Simulation summary

AuHf30SnC15TeBr28 [Cm]; r²SCAN; ρ 7.44 g/cm^3; E_hull (compound itself excluded from the hull) 49 meV atom⁻¹; atomization energy per atom 5.90 eV/atom; Fermi-level density of states 0.15 per eV per atom
NaMg6AlGe3O13(OH)F [P-1]; r²SCAN; ρ 3.68 g/cm^3
Hf6TeO14 [P-1], face: (3 1 -1); r²SCAN; {31−1} Wulff area fraction 14 %
Ca5MgMn11BeP12 [P1], (0 1 -1) surface plane; r²SCAN (remark: may be polar); E_surf 1.10 J m-2
zincblende LiF [F-43m]; r²SCAN; formation energy from the elements -3.13 eV/atom; vs experiment: LiF (Fm-3m): formation enthalpy -616 kJ/mol (298 K)
Ru3Ge4As3 [Im-3m]; r²SCAN; atomic volume 16.3 Å³ per atom
GdPaZr6O16 [I-4m2]; r²SCAN; calculated E_gap 3.95 eV
Zr2Sb [I4/mmm]; r²SCAN; ρ 7.42 g/cm^3; E_hull (compound itself excluded from the hull) -26 meV atom⁻¹; atomization energy per atom 5.37 eV/atom; Fermi-level density of states 0.63 per eV per atom